Simulation summary

With rigid-ion Morse (force field), we obtain for reidite (ZrSiO4) [I41/a] (+2% biaxial strain in the (100) plane) an energy relative to the unstrained cell of 11.18 meV/atom and a mean in-plane stress, positive in tension of 8.546 GPa.